{"formula": "In2AsSb", "sg": "Pmc21", "case": "(110) surface, 11.6 Å film", "xc": "DFT (PBEsol)", "conduction band minimum below the vacuum level [eV]": 4.13}
{"formula": "YScAuAg", "sg": "P4mm", "case": "(110) facet, d_slab = 7.3 Å", "xc": "hybrid DFT (HSE06)", "vacuum work function [eV]": 3.30}
{"formula": "Sc2O2ClBr", "sg": "Pmm2", "xc": "rVV10", "minimum optical phonon frequency ω_min at the Γ point (imaginary modes negative) [cm⁻¹]": 55.60}
{"formula": "VWAl", "sg": "P3m1", "xc": "DFT (PBEsol)", "remark": "without LO-TO splitting", "highest optical phonon frequency at Γ [cm⁻¹]": 323}
{"formula": "zinc telluride", "sg": "P6₄22", "lab value": "ZnTe (phase not stated): band gap 2.38 eV (77 K)", "xc": "GW (G0W0 from r2SCAN)", "calculated largest energy gap near the Fermi level [eV]": 1.316, "calculated HOMO-LUMO gap [eV]": 1.316}
{"formula": "TiV₃", "sg": "Cmcm", "case": "(001) facet, d_slab = 10.5 Å", "xc": "HSEsol", "remark": "doubtful: it includes the strain energy of another functional's geometry", "E_surf [J m⁻²]": 2.45}
{"formula": "BaPdRhGe2", "sg": "I-4m2", "case": "Ag substituting for Pd, 1 in 5", "xc": "PET-MAD-S 1.6 (machine-learned potential)", "substitution energy E_sub [eV]": 1.49}
{"formula": "Mg6IrPd2", "sg": "P-3m1", "case": "neutral Mg vacancy (next to 1 Ir, 3 Mg and 3 Pd), 36-atom cell", "xc": "DFT (PBEsol)", "average DOS within approximately ±0.4 eV of the Fermi level [states/eV per atom]": 0.397}
{"formula": "Hf₂NiZnN", "sg": "P4/nmm", "case": "(100) facet, d_slab = 8.5 Å", "xc": "DFT (PBEsol)", "average DOS within approximately ±0.2 eV of the Fermi level [states/eV per atom]": 0.448}
{"formula": "ZnMoO4", "sg": "P2/c", "case": "Cu substituting for Zn, 1 in 4", "xc": "r2SCAN+rVV10", "net spin magnetisation per cell [Bohr magnetons]": 1, "largest local spin magnetic moment μ_spin [Bohr magnetons]": 0.704}
{"formula": "Hf₅Ni", "sg": "P2/m", "xc": "DFT (r2SCAN)", "average volume per atom [Å3/atom]": 20.1}
{"formula": "PtCu₂", "sg": "I4₁/amd", "case": "(001) facet, d_slab = 16.7 Å", "xc": "optB88-vdW", "average DOS within approximately ±0.2 eV of the Fermi level [states/eV per atom]": 0.472}
{"formula": "Sn₃Te", "sg": "P4/mmm", "case": "lead substitutional on tin (next to 4 Sn and 2 Te), 1 out of 24", "xc": "r2SCAN+SOC", "average DOS within approximately ±0.4 eV of the Fermi level [states/eV per atom]": 0.419}
{"formula": "NiAuIn₄", "sg": "P4/mmm", "case": "(101) facet, d_slab = 7.3 Å", "xc": "PBEsol+DMFT", "highest long-lived on-site d-electron moment in the paramagnetic (PM) phase [Bohr magnetons]": 0.056, "instantaneous d-shell moment (maximum over sites) [Bohr magnetons]": 0.954, "QP mass enhancement": 1.089}
{"formula": "NbMnRuIr", "sg": "F4̄3m", "case": "(110) facet, d_slab = 6.5 Å", "xc": "PBEsol+DMFT", "highest long-lived on-site d-electron moment in the paramagnetic (PM) phase [Bohr magnetons]": 3.957, "instantaneous d-shell moment (maximum over sites) [Bohr magnetons]": 4.060}
{"formula": "Pd₅Ag₇Sn₃Sb", "sg": "Pm", "case": "zinc substitutional on silver (site 6 of 7), 1 out of 14", "xc": "hybrid DFT (HSE06)", "substitution energy E_sub [eV]": -0.35}
{"formula": "germanium monosulfide", "case": "neutral sulfur-site vacancy in a sheet, 32-atom supercell", "xc": "DFT (PBEsol)", "remark": "doubtful", "conduction band minimum below the vacuum level [eV]": 4.52}
{"formula": "PbS2", "sg": "Pa-3", "case": "(001) surface, 10.3 Å film", "xc": "r2SCAN+SOC", "remark": "doubtful: it includes the strain energy of another functional's geometry", "E_surf [J m⁻²]": 0.19}
{"formula": "NaCuZr2F11", "sg": "P-1", "case": "neutral Na-on-Zr antisite, 30-atom cell", "xc": "DFT (PBEsol)", "net spin magnetisation per cell [Bohr magnetons]": 1, "largest local spin magnetic moment μ_spin [Bohr magnetons]": 0.471}
{"formula": "YCoGe₂", "sg": "Cmcm", "case": "(100) facet, d_slab = 4.1 Å", "xc": "hybrid DFT (HSE06)", "calculated band-gap energy [eV]": 0.00}
{"formula": "Mg₂Cd₂SeTe₃", "sg": "Pmm2", "xc": "hybrid DFT (HSE06)", "calculated largest energy gap near the Fermi level [eV]": 2.080, "calculated HOMO-LUMO gap [eV]": 2.080}
{"formula": "BaPd₃Ge", "sg": "Imma", "case": "gold substitutional on palladium (site 2 of 2), 1 out of 18", "xc": "DFT (r2SCAN)", "unit-cell parameter a [Å]": 5.787, "unit-cell edge length b [Å]": 9.440, "length of lattice vector c [Å]": 8.035, "average distance from the impurity site to the 6 nearest atoms [Å]": 2.748, "change in cell volume per atom [%]": 0.731}
{"formula": "Y₂TiPt₃Al₄", "sg": "P4̄m2", "case": "neutral aluminum antisite on the platinum site (8-fold site), 30-atom supercell", "xc": "DFT (r2SCAN)", "average DOS within approximately ±0.4 eV of the Fermi level [states/eV per atom]": 0.620}
{"formula": "Y₃Rh", "sg": "Pnma", "case": "(100) facet, d_slab = 10.6 Å", "xc": "mTASK", "vacuum work function [eV]": 2.59}
{"formula": "Sc₄GeC₂Bi", "sg": "P6̄m2", "case": "boron substitutional on carbon, 1 out of 8", "xc": "vdW-DF2", "remark": "doubtful: it includes the strain energy of another functional's geometry", "substitution energy E_sub [eV]": 1.52}
{"formula": "Ta5Cr", "sg": "Cmmm", "xc": "SevenNet-l3i5 (machine-learned potential)", "formation energy [eV per atom]": 0.06}
{"formula": "Al₃BAsP₃", "sg": "Cm", "xc": "DFT (r2SCAN)", "formation energy [eV per atom]": -0.50}
{"formula": "Ba₂Cd", "sg": "I4/mmm", "case": "(110) facet, d_slab = 11.9 Å", "xc": "HISS", "vacuum work function [eV]": 2.52}
{"formula": "Cs₂RbMnO₄", "sg": "Imm2", "case": "(100) facet, d_slab = 6.3 Å", "xc": "r2SCAN+rVV10", "ionization potential (IP) [eV]": 2.81}
{"formula": "Li4Rh2AlGa", "sg": "P-4m2", "xc": "WC", "average DOS within approximately ±0.4 eV of the Fermi level [states/eV per atom]": 0.307}
{"formula": "Ta₄FeCo", "sg": "I422", "case": "(100) facet, d_slab = 6.0 Å", "xc": "DFT (r2SCAN)", "⟨d_NN⟩ [Å]": 2.455, "z_max − z_min of the slab's atomic positions [Å]": 4.484, "closest atom–atom distance [Å]": 2.372}
{"formula": "Bi3AsS3", "sg": "P21/m", "case": "(010) surface, 8.2 Å film", "xc": "r2SCAN+D3(BJ)", "ionization potential (IP) [eV]": 5.11}